Calculated properties

Zr2AgAl in P4/mmm, tetragonal, +0.5% strain applied along the [110] axis / hybrid DFT (HSE06) / average volume per atom 19.4 Å3/atom